{"compound": "bare Cu(111)", "system": "ordered monolayer of the carboxylic acid C19H38O2 (R-COOH → RCOO* + ½ H2, R = octadecyl)", "method": "BEEF-vdW on rev-vdW-DF2 geometries", "remark": "not checked against measurements; a small difference, which magnifies errors", "reaction energy per additional molecule as coverage goes from 3.64 to 4.55 nm⁻² (negative if favourable) [eV]": -1.6, "reaction energy per additional molecule as coverage goes from 4.55 to 5.21 nm⁻² (negative if favourable) [eV]": -1.6}
{"compound": "bare monoclinic HfO2(001)", "system": "ordered monolayer of the thiol C4H10S (R-SH → RS* + H*, R = butyl, H* on a surface anion)", "method": "r2SCAN+rVV10 on rev-vdW-DF2 geometries", "remark": "not checked against measurements; a small difference, which magnifies errors", "reaction energy per additional molecule as coverage goes from 2.53 to 3.79 nm⁻² (negative if favourable) [eV]": -1.9}
{"compound": "a-Al2O3 with a surface OH coverage of 7.2 per nm²", "system": "inhibitor layer of trimethylamine (bound by NMe3 → NMe3*), 1.11 nm² supercell", "method": "rev-vdW-DF2//r2SCAN+rVV10", "remark": "r2SCAN+rVV10 missed its lab check on layers' densities and losses; another form might fill its gaps; one patch of a glass that a learned potential made; the slab has a lower form; this layer may not form", "reaction energy per additional molecule on increasing the coverage from 0 to 0.9 nm⁻² [eV]": -1.30, "reaction energy per additional molecule on increasing the coverage from 0.9 to 1.8 nm⁻² [eV]": 0.24}
{"compound": "clean W(110)", "system": "inhibitor layer of pyrrole (bound by pyrrole → C4H4N* + ½ H2), 1.48 nm² supercell", "method": "RPBE//r2SCAN+rVV10", "remark": "r2SCAN+rVV10 missed its lab check on layers' densities and losses; the full layer is unfavourable at 200 °C and 100 Pa", "reaction energy per additional molecule on increasing the coverage from 4 to 4.7 nm⁻² [eV]": 0.67, "reaction energy per additional molecule on increasing the coverage from 4.7 to 5.4 nm⁻² [eV]": 2.08}